With DD-PBE0 on HSE06 geometries, we obtain for the calcium-magnesium pair (CaAl–MgAl) in wurtzite aluminum nitride (charge -1, spin 1/2, about Cs symmetry, nucleus: Al with 4 N at 1.87 to 1.90 Å, 4.5 Å from the atom with the most spin, mean of 2 alike) (remark: rough, as it's sensitive to the k-mesh; the isotropic part lacks core polarization) an a_iso(²⁷Al) of 3.55 MHz and an axial part b of the aluminum-27 hyperfine interaction (A∥ = A_iso + 2b) of 1.45 MHz. With PBEsol on HSE06 geometries, we obtain for C on Al's site next to La on Al's site in alpha-Al2O3 (space group R-3c) (charge +2, spin 1/2, about C1 symmetry, nucleus: Al with 6 O at 1.80 to 1.98 Å, 1.85 Å from the atom with the most spin) (remark: the isotropic part lacks core polarization) an a_iso(²⁷Al) of -17.2 MHz and an axial part b of the aluminum-27 hyperfine interaction (A∥ = A_iso + 2b) of -0.78 MHz.